Simulation summary

Pd2TeO6 (space group P42/mnm) by r2SCAN (remark: metallic, and in good metals electrons carry most of the heat) => bulk over shear modulus 2.98, longitudinal sound speed 6.45 km/s, transverse sound speed 3.10 km/s, mean sound speed 3.49 km/s, Debye temperature 460 K, minimum lattice thermal conductivity 1.4 W/(m K)
AuTi2S4 (space group Fd-3m, cubic) by r2SCAN => elastic constant (C11) 124 GPa, elastic constant (C12) 84.5 GPa, elastic constant (C44) 34.1 GPa